| formula | symmetry | case | method | surface energy [J/m^2] |
|---|---|---|---|---|
| NiCo3Sn6Te6 | R-3 | (21-31) surface | r2SCAN | 0.7 |